Calculated properties

- RhIr2Fe in Pmm2: optB88-vdW (remark: not the ground state) mean density of states in a window of roughly ±0.2 eV centred on E_F 1.182 states/eV per atom, mean Fermi velocity ⟨v_F⟩ 3.341 10⁵ m/s, spin polarization near the Fermi level -10.50 %, maximum local spin moment 2.383 μB